Simulation summary

| formula | symmetry | system | method | remark | result |
|---|---|---|---|---|---|
| H₂O₂/hydroxylated bixbyite Y₂O₃(111), bridging OH density 3.1 nm⁻² | - | coverage 0.52 per nm², reacted: split into O2H (on Y) and H (on O), 1 O-H bond opened | rev-vdW-DF2//r2SCAN+rVV10 | not checked against measurements; other products may be lower | reactive adsorption energy from the gas (negative if exothermic) -2.02 eV |
| surface-bound SiCl on the Si-terminated (112) plane of tetragonal-phase MoSi₂ | - | 1.24 nm² of surface per periodic cell | rev-vdW-DF2 | not checked against measurements; the surface itself rearranges; may be far too high, as forms that rebuild the surface were set aside | mean formation energy per adsorbate (4.8 per nm², against SiH4(g), HCl(g) and H2(g)) -1.25 eV; mean formation energy per adsorbate (6.5 per nm², against SiH4(g), HCl(g) and H2(g)) -1.22 eV |
| bilayer α-In₂Se₃ with AcBbA BcCaB stacking (tetrahedral sides facing each other) | - | registry given bottom first, anions in caps, symmetric dual-gate FET doping, electronic T = 300 K, frozen ions, top-minus-bottom vacuum offset with both sides extrapolated to the slab center (halfway between the outermost atoms) | rev-vdW-DF2 | the same calculation in r2SCAN+rVV10 missed its lab check | electrostatic potential step with 3×10¹³ electrons per cm² -19.4 mV |
| SiI adsorbed on Ni-terminated δ-Ni2Si(100) (axes b < a < c) | - | - | RPBE//rev-vdW-DF2 | the same calculation in rev-vdW-DF2 missed its lab check; a bond is so stretched that an adsorbate may be little more than its pieces | formation energy (against SiH4(g), HI(g) and H2(g)) -1.35 eV |
| beryllium-doped ZrO₂ in the polar Pca2_1 phase, Be on 9.38% of cation sites with compensating V_O on 4.69% of O sites | - | σ = 0, Zr₂₉Be₃O₆₁ SQS (one configuration), monodomain, direction 1 = longest axis, direction 3 = +P defined from the fluorite structure | r2SCAN+rVV10 | not checked against measurements; a more distorted form of the stress-free polar phase is lower | piezoelectric constant d33 0.3 pm/V; piezoelectric constant d31 0.5 pm/V; piezoelectric constant d32 -1.5 pm/V; piezoelectric constant d15 2.0 pm/V; piezoelectric constant d24 9.1 pm/V; piezoelectric constant d33,f of a clamped film (along c) -0.09 pm/V |
| Ge-alloyed polar Pca2₁ ZrO₂ with Ge on 6.25% of cation sites | - | mechanically free, single SQS configuration Zr₃₀Ge₂O₆₄, uniform polarization flip, spacer layers turn polar and polar layers turn into spacers | DFT (PBEsol) | the same calculation in r2SCAN+rVV10 missed its lab check; real films switch at far lower fields | intrinsic coercive field from the path's steepest slope (forward) 6.1 MV/cm; intrinsic coercive field from the path's steepest slope (backward) 6.1 MV/cm |
| fragmentation CH₂NH₂(a) → CH₂(a) + NH₂(a) on (210)-oriented HfSi with silicon termination (axis convention b < c < a) | - | - | harmonic transition-state theory on optB88-vdW//rev-vdW-DF2 | the same calculation in rev-vdW-DF2 missed its lab check on barriers | log10 of the forward rate constant in s⁻¹ (200 °C) 4.9; log10 of the forward rate constant in s⁻¹ (300 °C) 6.4; log10 of the forward rate constant in s⁻¹ (400 °C) 7.5; log10 of the backward rate constant in s⁻¹ (300 °C, per site at unit coverages) -1.4 |
| quartz (SiO₂) | No. 154 | nearest-neighbor F_O–As_Si pair, ground-state structure at each charge state q | DD-r2SCAN | not checked against measurements | transition level above valence band (0/-2) 8.86 eV; pressure coefficient of the transition level's height above the valence band (0/-2) -49 meV/GPa; pressure coefficient of the transition level's depth below the conduction band (0/-2) 178 meV/GPa |